DFT results

DFT-r2SCAN gives KTlW2O8 in C2/c an average Bader volume of K of 18.5 Å3, an average Bader volume of Tl of 15.1 Å3, an average Bader volume of W of 9.1 Å3 and an average Bader volume of O of 13.4 Å3.

DFT-r2SCAN gives Mg3Pd13 in Amm2 an average Bader volume of Mg of 5.4 Å3 and an average Bader volume of Pd of 17.4 Å3.